Crystal & Symmetry & Functional & Remark & Result \\
\hline
YRhTe & F-43m, #216 & PET-OMAD-S (machine-learned potential) & - & bulk modulus 108 GPa \\
Cd6SeTe5 & R3, #146 & MACE-MPA-0+D3(BJ) (machine-learned potential) & - & G_VRH 11.06 GPa; aggregate Young's modulus Y (VRH) 30.31 GPa; elastic stiffness constant C11 54.86 GPa; elastic stiffness constant C12 35.02 GPa; elastic stiffness constant C13 26.10 GPa; elastic stiffness constant C33 67.10 GPa \\
Ag2SnSTe2 & P3m1, #156 & PET-MAD-S 1.6 (machine-learned potential) & - & lowest q = 0 optical phonon frequency ν_opt (minus sign if imaginary) -36.06 cm-1 \\
NaVTe3 & C2221 & PBEsol & without LO-TO splitting & highest Γ-point phonon frequency 301 cm-1 \\